Simulation summary

Q: What does revPBE0 give for ordered In0.8Ga0.2As (space group Imm2)?
A: The calculated electronic band gap is 0.98 eV.
Measurements on In0.8Ga0.2As (alloy, F-43m) find a band gap of 0.51 eV (film, 300 K, direct, epitaxial single crystal on (100) GaAs, n = 1e17 to 1e18 cm-3, electroreflectance).

Q: What does r²SCAN50 give for NaGeCl3 (space group R3c)?
A: The calculated electronic band gap is 7.24 eV.

Q: What does LDA give for Pt2Ta2HfS10 (space group C2/m) (under biaxial strain of -1.5% in the (100) plane)?
A: The calculated electronic band gap is 0.00 eV.

Q: What does vdW-DF-cx give for NbTiHfSe6 (space group R3)?
A: The calculated electronic band gap is 0.00 eV.

Q: What does DD-RSH-CAM give for AuSiAs (space group R3m) (under uniaxial strain of +3% in the [11-20] direction, other dimensions fixed)?
A: The calculated electronic band gap is 1.14 eV.

Task: estimate the PBEsol result for AlIr2HfY (space group I-4m2) (same cell size and shape as YTiIr2Al).
Answer: calculated electronic band gap 0.00 eV

Q: What does HSE06 give for Ga5P2AsSb2 (space group R3m)?
A: The calculated electronic band gap is 0.33 eV.

Task: estimate the MS-PBEl result for HfTaNbC2 (space group Imm2) (-1% biaxial strain in the (001) plane).
Answer: calculated electronic band gap 0.00 eV